Computed values

Formula	System	Functional	Remark	Result
a-SiO2 with 2.1 OSiMe3/nm² and 2.1 OH/nm²	O atom (in C4H8O; bonded to C, and to Si of the surface) of reacted butanal (turned into C5H11O (with CH3 from the slab, on Si)), coverage = 0.69/nm2	r2SCAN+rVV10	one small patch, and a learned potential made the glass; the surface is metastable, as it has a lower form; other products may be lower	d(O–C) 1.44 Å; O(adsorbate)-Si(surface) bond distance 1.64 Å; height h above the top non-H atom of the adsorbate-free slab -0.4 Å
hydroxylated cubic bixbyite In2O3(111) (3.4 bridging OH/nm²)	O atom (in CHO2; bonded to C, and to In of the surface; one of 2 alike) of the adsorbed product of the step OH* + HCOOH → O2CH* + H2O, coverage = 0.56/nm2	r2SCAN+rVV10	the product may have lower forms	d(O–C) 1.25 Å; O(adsorbate)-In(surface) bond distance 2.21 Å; height h above the top non-H atom of the adsorbate-free slab 0.7 Å